DFT results

DFT-r2SCAN gives a periodically ordered alloy containing 1 O_N per 8 N lattice sites in aluminum nitride (AlN) (space group P6_3mc) (wurtzite structure, neutral Al8N7O cell of symmetry P1) (remark: a metastable form, as the cell has a lower one with no load; good to about 1 Å³) a ΔV per O atom vs. the undoped host of 2.0 Å³.